{"compound": "Pb₂GeBeTe₄", "space_group": "Cmmm, #65", "method": "PET-OMat-S (machine-learned potential)", "remark": "without LO-TO splitting", "top zone-centre optical mode [1/cm]": 522}
{"compound": "BaLa₂SnO₆", "space_group": "R3̄, #148", "method": "PBEsol", "remark": "without LO-TO splitting", "top zone-centre optical mode [1/cm]": 590}
{"compound": "LuBiO₂", "space_group": "R3̄m, #166", "method": "SevenNet-l3i5 (machine-learned potential)", "remark": "without LO-TO splitting", "top zone-centre optical mode [1/cm]": 573}
{"compound": "CH₃BrClF", "space_group": "Pnma, #62", "method": "r²SCAN+D3(BJ)", "remark": "without LO-TO splitting", "top zone-centre optical mode [1/cm]": 3198}
{"compound": "TaNb₃As₂N₂", "space_group": "Cm, #8", "method": "PET-MAD-S 1.6 (machine-learned potential)", "remark": "without LO-TO splitting", "top zone-centre optical mode [1/cm]": 494}
{"compound": "C₁₂H₁₂S₄", "space_group": "P2₁/c, #14", "system": "at 2 GPa", "method": "MACE-MPA-0+D3(BJ) (machine-learned potential)", "remark": "without LO-TO splitting", "top zone-centre optical mode [1/cm]": 3020}
{"compound": "NaAlSi", "space_group": "P4/nmm, #129", "system": "+2% biaxial strain in the (001) plane, other dimensions held", "method": "PET-OMat-S (machine-learned potential)", "remark": "without LO-TO splitting", "top zone-centre optical mode [1/cm]": 362}
{"compound": "InGa3Tl4Se8", "space_group": "P3m1", "method": "MACE-MPA-0+D3(BJ) (machine-learned potential)", "remark": "without LO-TO splitting", "top zone-centre optical mode [1/cm]": 250}
{"compound": "HfZr₂Pt₄As₄", "space_group": "Pm, #6", "method": "SevenNet-l3i5 (machine-learned potential)", "remark": "without LO-TO splitting", "top zone-centre optical mode [1/cm]": 250}
{"compound": "BaPb₄Se₅", "space_group": "Immm, #71", "method": "PET-MAD-S 1.6 (machine-learned potential)", "remark": "without LO-TO splitting", "top zone-centre optical mode [1/cm]": 168}
{"compound": "ScNi₄Zn", "space_group": "F4̄3m, #216", "method": "SevenNet-l3i5 (machine-learned potential)", "remark": "without LO-TO splitting", "top zone-centre optical mode [1/cm]": 354}
{"compound": "Ba₂SrS₃", "space_group": "P3̄m1, #164", "method": "PBEsol", "remark": "without LO-TO splitting", "top zone-centre optical mode [1/cm]": 245}
{"compound": "C₄H₅BrN₂O", "space_group": "P1̄, #2", "method": "r²SCAN+D3(BJ)", "remark": "without LO-TO splitting", "top zone-centre optical mode [1/cm]": 3620}
{"compound": "hcp copper", "system": "+4.5% biaxial strain in the (0001) plane", "method": "r2SCAN", "remark": "without LO-TO splitting", "top zone-centre optical mode [1/cm]": 259}
{"compound": "Li₂HgSiS₂Se₂", "space_group": "Fmm2, #42", "method": "PBEsol", "remark": "without LO-TO splitting", "top zone-centre optical mode [1/cm]": 490}
{"compound": "V2CoGa", "space_group": "Immm", "method": "MACE-MPA-0 (machine-learned potential)", "remark": "doubtful: it relaxed to a cell whose proportions differ from the given one's by over 8%; without LO-TO splitting", "top zone-centre optical mode [1/cm]": 275}
{"compound": "Sr₄Ni₃As", "space_group": "Pmm2, #25", "method": "PBEsol", "remark": "without LO-TO splitting", "top zone-centre optical mode [1/cm]": 273}
{"compound": "Ba₂Pd₆GaAs", "space_group": "R3̄m, #166", "method": "PET-OMat-S (machine-learned potential)", "remark": "without LO-TO splitting", "top zone-centre optical mode [1/cm]": 262}
{"compound": "BeSnZnSe₃", "space_group": "P3m1, #156", "method": "PET-OMat-S (machine-learned potential)", "remark": "doubtful: it relaxed to a cell whose proportions differ from the given one's by over 8%; without LO-TO splitting", "top zone-centre optical mode [1/cm]": 498}
{"compound": "CdFeC2O6", "space_group": "R-3", "method": "SevenNet-0 (machine-learned potential)", "remark": "without LO-TO splitting", "top zone-centre optical mode [1/cm]": 1339}
{"compound": "Ni3Ga2Se2", "space_group": "R-3m", "method": "PET-OMat-S (machine-learned potential)", "remark": "without LO-TO splitting", "top zone-centre optical mode [1/cm]": 358}
{"compound": "AuAg₂S₂", "space_group": "C2/m, #12", "method": "PET-OMat-S (machine-learned potential)", "remark": "doubtful: it relaxed to a cell whose proportions differ from the given one's by over 8%; without LO-TO splitting", "top zone-centre optical mode [1/cm]": 325}
{"compound": "Ta₉Cu", "space_group": "Cmmm, #65", "method": "PET-OMat-S (machine-learned potential)", "remark": "without LO-TO splitting", "top zone-centre optical mode [1/cm]": 203}
{"compound": "Mg5Sc3", "space_group": "Cmmm", "method": "r2SCAN", "remark": "without LO-TO splitting", "top zone-centre optical mode [1/cm]": 271}